Simulation summary

compound & case & functional & remark & shift of the onset of the O K-edge absorption (relative to the same atom without the defect) [eV] & shift of the centroid of the O K-edge absorption (relative to the same atom without the defect) [eV] \\
\hline
indium zinc oxide (amorphous, 1 In per 2 Zn) & O atom (of a hydroxyl; neighbours In at 2.09 Å (which has 5 O), In at 2.17 Å (6 O); H at 0.980 Å; 0.98 Å from the defect) at interstitial H (charge +1; as a hydroxyl; nearest metals Zn at 2.3 Å, In at 2.6 Å, In at 2.8 Å, In at 2.9 Å and Zn at 3.2 Å) & r2SCAN with half a core hole & such values missed their lab check; a learned potential made the glass & 2.43 & 1.36 \\
a-In–Ga–Zn–O with cation ratio In:Ga:Zn = 3:2:1 & O atom (neighbours In at 2.06 Å (which has 5 O), In at 2.07 Å (5 O), In at 2.08 Å (6 O); 2.41 Å from the defect) at an O vacancy (charge +2; the missing O was bonded to 4 In; nearest metals In at 2.4 Å, In at 2.4 Å, In at 2.6 Å, In at 2.7 Å and Ga at 3.3 Å) & r2SCAN with half a core hole & such values missed their lab check; a learned potential made the glass; includes a lasting rearrangement of the glass & -0.31 & -0.12 \\